Computed values

- AgAl3P2Se2 (space group P-4m2): r2SCAN+D4 mean electron mass 0.40 m_e